Relaxed structures from a DFT study of the reaction O-H* + SnMe4 → O-SnMe3* + CH4 (first ligand exchange) on α-cristobalite SiO2(101) with 4.9 single silanols per nm²

They can include metastable forms, forms that only their symmetry keeps from distorting, and reference structures, such as a clean host or a free molecule. Many lattices were held, and may come from another functional. Learned potentials proposed many of the starting structures, and made any amorphous part.

A slab (3 C, 24 H, 64 O, 32 Si and 1 Sn atoms), relaxed in r2SCAN+rVV10 with the first 40 atoms held:
124
Lattice="12.8567 0 0 -2.0524 12.6918 0 0 0 25" pbc="T T F"
H 7.08 2.814 6
H 3.353 5.987 6
H -0.375 9.16 6
H 8.755 12.333 6
H 1.73 0.184 6.474
H 10.859 3.357 6.474
H 7.132 6.53 6.474
H 3.405 9.703 6.474
O 5.86 1.102 7.332
O 2.133 4.275 7.332
O 11.262 7.448 7.332
O 7.535 10.621 7.332
Si 6.589 2.542 7.355
Si 2.862 5.715 7.355
Si -0.866 8.888 7.355
Si 8.264 12.061 7.355
Si 2.254 0.295 7.843
O 9.267 0.518 7.774
Si 11.383 3.467 7.843
O 5.539 3.691 7.774
Si 7.656 6.64 7.843
O 1.812 6.864 7.774
Si 3.929 9.813 7.843
O 10.941 10.037 7.774
O 0 2.816 7.898
O 9.129 5.989 7.898
O 5.402 9.162 7.898
O 1.675 12.335 7.898
Si 5.232 0.017 8.345
O 2.383 1.84 8.29
Si 1.505 3.19 8.345
O 11.512 5.013 8.29
Si 10.634 6.363 8.345
O 7.785 8.186 8.29
Si 6.907 9.536 8.345
O 4.058 11.358 8.29
O 7.806 2.577 8.414
O 4.078 5.75 8.414
O 0.351 8.923 8.414
O 9.481 12.096 8.414
Si 10.775 11.238 8.848
Si 9.108 1.721 8.852
O 10.409 2.678 8.865
Si 5.378 4.892 8.856
O 6.682 5.846 8.866
Si 1.65 8.068 8.858
O 2.957 9.017 8.866
O -0.773 12.188 8.868
O 5.277 0.625 9.837
O 1.535 3.826 9.827
O 10.667 7.004 9.823
O 6.926 10.17 9.827
O 10.512 10.666 10.334
O 8.936 1.157 10.356
O 5.18 4.329 10.361
O 1.445 7.533 10.372
O 0.102 2.124 11.226
O 9.186 5.331 11.204
O 5.468 8.5 11.241
Si 4.61 0.366 11.281
Si 0.871 3.551 11.265
Si 9.981 6.743 11.252
Si 6.254 9.921 11.268
O 1.757 11.65 11.256
O 3.592 1.589 11.576
O -0.163 4.745 11.606
O 8.96 7.946 11.586
O 5.243 11.13 11.609
Si 9.398 1.374 11.894
Si 5.642 4.524 11.903
Si 1.897 7.72 11.918
Si 11.033 10.837 11.854
O -0.358 10.189 11.987
O 7.123 3.933 12.143
O 3.375 7.115 12.146
O 10.871 0.768 12.161
O 9.51 2.941 12.278
O 5.735 6.088 12.304
O -1.684 12.392 12.275
O 5.754 0.385 12.425
Si 12.429 1.102 12.378
O 2.027 3.563 12.397
Si 8.669 4.315 12.365
O 11.133 6.739 12.39
Si 4.922 7.481 12.385
O 1.982 9.262 12.393
O 7.415 9.925 12.396
Si 1.143 10.658 12.392
Si 3.351 2.689 12.738
Si -0.404 5.873 12.744
Si 8.731 9.056 12.745
O 8.337 0.601 12.827
O 4.604 3.709 12.844
O 0.86 6.878 12.841
O 10.003 10.056 12.834
Si 5.051 12.247 12.777
O -0.162 1.794 13.835
O 8.898 5.042 13.812
O 5.12 8.192 13.843
O 1.209 11.414 13.805
H 3.265 0.97 14.145
H 0.766 1.795 14.12
O 3.016 1.908 14.131
H 9.801 4.988 14.159
O -0.747 5.152 14.166
H 8.683 7.387 14.233
H 6.028 8.212 14.181
O 8.414 8.312 14.159
H 4.793 10.579 14.228
O 4.929 11.534 14.225
H -0.414 4.255 14.293
H -0.168 8.329 14.702
H -1.488 9.5 14.94
C -0.574 9.089 15.37
H 3.151 9.166 15.563
Sn 0.881 10.631 15.656
H 1.303 0.036 16.152
H -0.807 8.626 16.331
C 2.803 9.926 16.267
H 3.509 10.756 16.286
H 2.956 0.472 16.649
C 0.151 12.374 16.658
H 2.738 9.481 17.261
H -0.1 12.138 17.693

A slab (3 C, 24 H, 64 O, 32 Si and 1 Sn atoms), relaxed in r2SCAN+rVV10 with the first 40 atoms held:
124
Lattice="12.8567 0 0 -2.0524 12.6918 0 0 0 25" pbc="T T F"
H 7.08 2.814 6
H 3.353 5.987 6
H -0.375 9.16 6
H 8.755 12.333 6
H 1.73 0.184 6.474
H 10.859 3.357 6.474
H 7.132 6.53 6.474
H 3.405 9.703 6.474
O 5.86 1.102 7.332
O 2.133 4.275 7.332
O 11.262 7.448 7.332
O 7.535 10.621 7.332
Si 6.589 2.542 7.355
Si 2.862 5.715 7.355
Si -0.866 8.888 7.355
Si 8.264 12.061 7.355
Si 2.254 0.295 7.843
O 9.267 0.518 7.774
Si 11.383 3.467 7.843
O 5.539 3.691 7.774
Si 7.656 6.64 7.843
O 1.812 6.864 7.774
Si 3.929 9.813 7.843
O 10.941 10.037 7.774
O 0 2.816 7.898
O 9.129 5.989 7.898
O 5.402 9.162 7.898
O 1.675 12.335 7.898
Si 5.232 0.017 8.345
O 2.383 1.84 8.29
Si 1.505 3.19 8.345
O 11.512 5.013 8.29
Si 10.634 6.363 8.345
O 7.785 8.186 8.29
Si 6.907 9.536 8.345
O 4.058 11.358 8.29
O 7.806 2.577 8.414
O 4.078 5.75 8.414
O 0.351 8.923 8.414
O 9.481 12.096 8.414
Si 10.775 11.237 8.85
Si 9.107 1.72 8.853
O 10.409 2.677 8.865
Si 5.378 4.892 8.856
O 6.682 5.846 8.866
Si 1.651 8.068 8.858
O 2.957 9.018 8.865
O -0.774 12.188 8.868
O 5.282 0.637 9.831
O 1.527 3.819 9.831
O 10.663 7.003 9.823
O 6.925 10.174 9.826
O 10.519 10.662 10.337
O 8.928 1.155 10.356
O 5.176 4.331 10.36
O 1.452 7.531 10.371
O 0.069 2.142 11.241
O 9.179 5.331 11.207
O 5.463 8.503 11.234
O 1.731 11.67 11.218
Si 4.595 0.379 11.266
Si 0.856 3.559 11.271
Si 9.971 6.745 11.25
Si 6.248 9.925 11.263
O 3.585 1.609 11.554
O -0.157 4.772 11.609
O 8.948 7.949 11.578
O 5.231 11.13 11.602
Si 9.378 1.369 11.898
Si 5.63 4.53 11.904
Si 1.896 7.746 11.917
Si 11.026 10.841 11.863
O -0.362 10.204 12.017
O 7.111 3.939 12.149
O 10.848 0.762 12.172
O 3.369 7.137 12.17
O 9.491 2.937 12.281
O 5.724 6.094 12.304
O -1.702 12.401 12.268
O 5.73 0.386 12.419
Si 12.405 1.106 12.385
O 2.01 3.561 12.407
Si 8.659 4.315 12.367
O 11.119 6.75 12.392
Si 4.922 7.492 12.387
O 1.991 9.296 12.358
O 7.407 9.933 12.393
Si 1.147 10.686 12.378
Si 3.341 2.692 12.732
Si -0.406 5.901 12.744
Si 8.721 9.058 12.739
O 8.312 0.594 12.827
O 4.589 3.718 12.843
O 0.845 6.921 12.841
O 9.997 10.05 12.837
Si 5.023 12.242 12.771
O -0.183 1.784 13.847
O 8.891 5.043 13.814
O 5.155 8.21 13.839
O 1.253 11.471 13.771
H 3.286 0.95 14.1
H 0.746 1.78 14.127
O 3.025 1.886 14.116
O 8.383 8.304 14.145
H 9.797 4.993 14.155
O -0.745 5.184 14.17
H 8.659 7.381 14.22
H 6.068 8.199 14.164
H 4.901 10.55 14.211
O 4.861 11.514 14.21
H -0.39 4.298 14.311
H 1.283 8.178 15.19
H 2.918 8.873 15.22
H -1.504 10.196 15.415
C 1.945 8.868 15.715
Sn 1.116 10.84 15.698
H -1.35 11.944 15.685
C -0.999 10.962 16.007
H 3.251 12.395 16.154
H 3.838 0.623 16.585
H 2.072 8.527 16.744
C 2.284 12.347 16.658
H -1.252 10.824 17.06
H 2.437 12.106 17.711

A slab (3 C, 24 H, 64 O, 32 Si and 1 Sn atoms), relaxed in r2SCAN+rVV10 with the first 40 atoms held:
124
Lattice="12.8567 0 0 -2.0524 12.6918 0 0 0 25" pbc="T T F"
H 7.08 2.814 6
H 3.353 5.987 6
H -0.375 9.16 6
H 8.755 12.333 6
H 1.73 0.184 6.474
H 10.859 3.357 6.474
H 7.132 6.53 6.474
H 3.405 9.703 6.474
O 5.86 1.102 7.332
O 2.133 4.275 7.332
O 11.262 7.448 7.332
O 7.535 10.621 7.332
Si 6.589 2.542 7.355
Si 2.862 5.715 7.355
Si -0.866 8.888 7.355
Si 8.264 12.061 7.355
Si 2.254 0.294 7.843
O 9.266 0.518 7.774
Si 11.383 3.467 7.843
O 5.539 3.691 7.774
Si 7.656 6.64 7.843
O 1.812 6.864 7.774
Si 3.929 9.813 7.843
O 10.942 10.037 7.774
O 0 2.816 7.898
O 9.129 5.989 7.898
O 5.402 9.162 7.898
O 1.675 12.335 7.898
Si 5.232 0.017 8.345
O 2.383 1.84 8.29
Si 1.505 3.19 8.345
O 11.512 5.013 8.29
Si 10.634 6.363 8.345
O 7.785 8.186 8.29
Si 6.907 9.536 8.345
O 4.058 11.358 8.29
O 7.806 2.577 8.414
O 4.078 5.75 8.414
O 0.351 8.923 8.414
O 9.48 12.096 8.414
Si 10.775 11.238 8.848
Si 9.108 1.72 8.852
O 10.409 2.678 8.866
Si 5.377 4.892 8.857
O 6.681 5.847 8.866
Si 1.649 8.068 8.857
O 2.956 9.017 8.866
O -0.774 12.188 8.868
O 5.275 0.623 9.838
O 1.534 3.825 9.828
O 10.667 7.006 9.822
O 6.923 10.172 9.827
O 10.518 10.662 10.334
O 8.937 1.153 10.354
O 5.182 4.328 10.361
O 1.444 7.527 10.369
O 0.113 2.121 11.233
O 9.195 5.331 11.207
Si 4.617 0.364 11.286
Si 0.877 3.55 11.27
Si 9.986 6.744 11.254
O 5.485 8.5 11.254
Si 6.263 9.924 11.275
O 1.768 11.647 11.273
O 3.598 1.586 11.584
O -0.16 4.74 11.617
O 8.965 7.944 11.593
O 5.249 11.129 11.623
Si 9.411 1.37 11.889
Si 5.654 4.522 11.9
Si 1.91 7.71 11.91
Si 11.048 10.829 11.851
O -0.343 10.179 11.984
O 10.882 0.756 12.146
O 7.134 3.924 12.131
O 3.388 7.099 12.124
O 9.527 2.938 12.267
O 5.753 6.085 12.304
O -1.668 12.385 12.269
O 5.765 0.389 12.426
Si 12.439 1.091 12.377
O 2.036 3.565 12.399
Si 8.68 4.307 12.362
O 11.142 6.743 12.387
Si 4.93 7.472 12.386
O 2.002 9.251 12.387
O 7.433 9.935 12.393
Si 1.158 10.643 12.4
Si 3.361 2.693 12.74
Si -0.396 5.877 12.746
Si 8.742 9.06 12.748
O 8.351 0.604 12.829
O 4.616 3.709 12.843
O 0.876 6.871 12.838
O 10.023 10.049 12.837
Si 5.064 12.255 12.784
O -0.165 1.769 13.841
O 8.903 5.024 13.813
O 1.222 11.379 13.824
O 5.101 8.171 13.851
H 0.758 1.758 14.14
O 3.031 1.92 14.14
H 3.3 0.989 14.164
H 9.803 4.963 14.166
O -0.745 5.172 14.175
H 6.005 8.218 14.194
O 8.42 8.325 14.165
O 4.954 11.561 14.242
H -0.374 4.296 14.333
H 8.702 7.405 14.253
H 4.715 10.628 14.264
H -1.293 9.266 14.727
H 0.065 8.132 14.94
C -0.472 8.971 15.383
H 3.215 9.272 15.689
Sn 0.871 10.611 15.674
H -0.962 12.537 16.156
H -0.882 8.663 16.347
H 3.476 10.912 16.341
C 2.816 10.044 16.352
H 2.705 0.491 16.534
C -0.003 12.315 16.628
H 2.764 9.642 17.365
H -0.171 12.115 17.688

A slab (3 C, 24 H, 64 O, 32 Si and 1 Sn atoms), relaxed in r2SCAN+rVV10 with the first 40 atoms held:
124
Lattice="12.8567 0 0 -2.0524 12.6918 0 0 0 25" pbc="T T F"
H 7.08 2.814 6
H 3.353 5.987 6
H -0.375 9.16 6
H 8.755 12.333 6
H 1.73 0.184 6.474
H 10.859 3.357 6.474
H 7.132 6.53 6.474
H 3.405 9.703 6.474
O 5.86 1.102 7.332
O 2.133 4.275 7.332
O 11.262 7.448 7.332
O 7.535 10.621 7.332
Si 6.589 2.542 7.355
Si 2.862 5.715 7.355
Si -0.866 8.888 7.355
Si 8.264 12.061 7.355
Si 2.254 0.294 7.843
O 9.266 0.518 7.774
Si 11.383 3.467 7.843
O 5.539 3.691 7.774
Si 7.656 6.64 7.843
O 1.812 6.864 7.774
Si 3.929 9.813 7.843
O 10.942 10.037 7.774
O 0 2.816 7.898
O 9.129 5.989 7.898
O 5.402 9.162 7.898
O 1.675 12.335 7.898
Si 5.232 0.017 8.345
O 2.383 1.84 8.29
Si 1.505 3.19 8.345
O 11.512 5.013 8.29
Si 10.634 6.363 8.345
O 7.785 8.186 8.29
Si 6.907 9.536 8.345
O 4.058 11.358 8.29
O 7.806 2.577 8.414
O 4.078 5.75 8.414
O 0.351 8.923 8.414
O 9.48 12.096 8.414
Si 10.774 11.238 8.847
Si 9.108 1.72 8.853
O 10.409 2.677 8.865
Si 5.378 4.892 8.856
O 6.681 5.847 8.866
Si 1.65 8.068 8.857
O 2.957 9.017 8.867
O -0.773 12.187 8.869
O 5.276 0.626 9.837
O 1.535 3.827 9.827
O 10.671 7.008 9.821
O 6.924 10.171 9.828
O 10.506 10.666 10.333
O 8.938 1.155 10.357
O 5.184 4.329 10.361
O 1.445 7.522 10.367
O 0.118 2.117 11.231
O 9.2 5.328 11.202
Si 4.619 0.367 11.286
Si 0.877 3.549 11.268
Si 9.989 6.742 11.251
O 5.483 8.502 11.254
Si 6.266 9.923 11.276
O 1.771 11.649 11.267
O 3.599 1.587 11.587
O -0.162 4.738 11.615
O 8.965 7.941 11.589
O 5.254 11.13 11.624
Si 11.042 10.829 11.847
Si 9.41 1.373 11.893
Si 5.654 4.524 11.902
Si 1.908 7.708 11.91
O -0.346 10.181 11.959
O 7.135 3.931 12.138
O 3.387 7.104 12.129
O 10.881 0.761 12.152
O 9.525 2.94 12.274
O 5.751 6.087 12.304
O -1.674 12.383 12.275
O 5.767 0.389 12.424
Si 12.439 1.093 12.378
O 2.038 3.569 12.396
Si 8.682 4.312 12.362
O 11.145 6.744 12.385
Si 4.93 7.476 12.387
O 1.995 9.251 12.378
O 7.436 9.931 12.394
Si 1.152 10.644 12.387
Si 3.36 2.696 12.741
Si -0.396 5.874 12.746
Si 8.744 9.052 12.748
O 8.351 0.605 12.832
O 4.616 3.712 12.844
O 0.876 6.868 12.838
O 10.027 10.039 12.836
Si 5.064 12.253 12.785
O -0.16 1.782 13.838
O 8.91 5.038 13.809
O 1.203 11.372 13.813
O 5.108 8.178 13.851
H 0.766 1.786 14.127
O 3.022 1.927 14.142
H 3.289 0.996 14.175
H 9.815 4.99 14.152
O -0.748 5.161 14.171
H 8.685 7.383 14.235
H 6.013 8.216 14.193
O 8.422 8.311 14.162
O 4.948 11.557 14.241
H -0.412 4.266 14.306
H 4.739 10.616 14.259
H -1.042 9.03 14.39
H 0.094 7.973 15.263
C -0.487 8.895 15.319
H 3.177 9.249 15.637
Sn 0.825 10.559 15.64
H -0.957 12.553 16.011
H -1.2 8.825 16.143
C 2.772 10.002 16.318
H 3.426 10.875 16.327
H 2.683 0.391 16.619
C -0.077 12.253 16.584
H 2.721 9.575 17.321
H -0.387 12.009 17.601
